First-principles data

With r²SCAN with spin–orbit coupling, we obtain for La₃AlS₆ (Cmc2₁, No. 36) a r2SCAN gap with the coupling of 2.54 eV.